Simulation summary

1. Sn2GeTe3 in Immm, Mössbauer signal from 119Sn nuclei: r²SCAN+rVV10 isomer shift against CaSnO3 or SnO2 (Sn) 3.44 mm/s, quadrupole splitting (Sn) 0.09 mm/s, field gradient Vzz (Sn) -1.03 ×10²¹ V/m², field gradient's asymmetry (Sn) 0.03
2. Li2MgSnS4 in I-4, Mössbauer signal from 119Sn nuclei: r²SCAN isomer shift against CaSnO3 or SnO2 (Sn) 1.26 mm/s, quadrupole splitting (Sn) 0.02 mm/s, field gradient Vzz (Sn) -0.193 ×10²¹ V/m², field gradient's asymmetry (Sn) 0.00
3. Rb2SnBr4 in Cmmm, 119Sn Mössbauer spectrum: r²SCAN+rVV10 isomer shift against CaSnO3 or SnO2 (Sn) 4.25 mm/s, quadrupole splitting (Sn) -0.25 mm/s, field gradient Vzz (Sn) 2.73 ×10²¹ V/m², field gradient's asymmetry (Sn) 0.88
4. Ba2SnS3F2 in Pnma, Mössbauer signal from 119Sn nuclei: r²SCAN isomer shift against CaSnO3 or SnO2 (Sn) 1.34 mm/s, quadrupole splitting (Sn) 1.43 mm/s, field gradient Vzz (Sn) -17.2 ×10²¹ V/m², field gradient's asymmetry (Sn) 0.14
5. Ti2Pd2Sn in R-3m, Mössbauer signal from 119Sn nuclei: r²SCAN isomer shift against CaSnO3 or SnO2 (Sn) 1.34 mm/s, quadrupole splitting (Sn) 0.57 mm/s, field gradient Vzz (Sn) -6.83 ×10²¹ V/m², field gradient's asymmetry (Sn) 0.00
6. BaAu2SnSi in P4/nmm, Mössbauer signal from 119Sn nuclei: r²SCAN isomer shift against CaSnO3 or SnO2 (Sn) 2.29 mm/s, quadrupole splitting (Sn) 1.09 mm/s, field gradient Vzz (Sn) -13.1 ×10²¹ V/m², field gradient's asymmetry (Sn) 0.00
7. K2USnO6 in Fm-3m, Mössbauer signal from 119Sn nuclei: r²SCAN isomer shift against CaSnO3 or SnO2 (Sn) 0.12 mm/s, quadrupole splitting (Sn) 0.00 mm/s
8. BaAu2SnBi in I-4m2, Mössbauer signal from 119Sn nuclei: r²SCAN+rVV10 isomer shift against CaSnO3 or SnO2 (Sn) 2.43 mm/s, quadrupole splitting (Sn) 1.20 mm/s, field gradient Vzz (Sn) -14.5 ×10²¹ V/m², field gradient's asymmetry (Sn) 0.00